Computed values

Si dangling bond (backed by three N) near the interface of SiO2 on Si3N4 (model 2), 5.4 Å into the amorphous Si3N4 from interface 1 / HSE06 (remark: one site in one model; the defect moves or rebonds away from this site; this method missed its lab check) / defect level (+1/-1) above EV of a-Si₃N₄ 1.55 eV